Task: estimate the detailed balance with unit sticking on optB88-vdW//rev-vdW-DF2 result for Si(CH3)3(OCH(CH2N(CH3)2)(CH3)) adsorbed on Ni(111) (remark: the same calculation in rev-vdW-DF2 missed its lab check on binding energies).
Answer: base-10 logarithm of the desorption rate constant in s⁻¹ at 200 °C 2.1, base-10 logarithm of the desorption rate constant in s⁻¹ at 300 °C 5.1 and base-10 logarithm of the desorption rate constant in s⁻¹ at 400 °C 7.1

Task: estimate the PBE0-D3(BJ) result for the gas-phase reaction Li(acac) + H2O → Li(OH) + Hacac (acac: acetylacetonato) (remark: not checked against measurements).
Answer: ΔH(298 K) of reaction 146.5 kJ/mol and entropy change of the reaction at 298 K and 1 bar 20 J/(mol K)

Task: estimate the LC-ωPBE-D3(BJ)/SMD//B3LYP-D4 result for acid hydrolysis of the Si–C bond in the low-k organosilicate cluster model SiF3-CH3 by aqueous H3O⁺ (4 extra explicit H2O, [etchant] = 1 M, associative pathway) (remark: this method missed its lab check; probably too high, as the hydronium must stay beside the bond).
Answer: Gibbs free energy of activation ΔG‡ at 25 °C for the greatest climb from the reactants or any previously reached minimum 168.0 kJ/mol and log10 of the per-bond transition state theory rate in s⁻¹ at 25 °C in 1 M etchant -16.6

Task: estimate the ωB97M-V/SMD//B3LYP-D4 result for the third transition state in the aqueous cleavage of the Si-F bond of SiF3-F by HO2⁻ (keeping its O-O bond) (3 further explicit waters, etchant at 1 mol/L, associative path; at this point: 3 H transfers).
Answer: WBI of the Si–F bond to the leaving group 0.50, q_IAO(central Si) 1.96 e and net atomic charge of the leaving F from IAO population analysis -0.66 e